Computed values

Within MACE-MPA-0 (machine-learned potential), PbMg₅Se₆ (lead magnesium selenide) (C2/m, monoclinic) is found to have a V/N of 22 Å³ per atom.
CoPt₄Ni₃Si₄ (cobalt platinum nickel silicide) (Pm, monoclinic) (+3% biaxial strain in the (001) plane) was studied in DFT-r2SCAN, where its lattice parameter along the a axis equals 6.058 Å, its length of lattice vector b equals 3.787 Å, its cell length c equals 6.822 Å, its ρ_calc equals 11.98 g/cc, its avg. NN distance r_NN equals 2.295 Å and its minimum first-shell coordination distance d_min of Ni equals 2.185 Å.